Cd3MgSTe5Zn2 (Cm) by LDA (remark: doubtful: it includes the strain energy of another functional's geometry) → mixing enthalpy with respect to Cm MgCd3Zn2S6 and Cm MgCd3Zn2Te6 38.33 meV atom⁻¹
Cd3MgS4Te2Zn2 (Cm) by PBEsol → mixing enthalpy with respect to Cm MgCd3Zn2S6 and Cm MgCd3Zn2Te6 24.66 meV atom⁻¹, hole conductivity effective mass (directional harmonic mean) 0.322 mₑ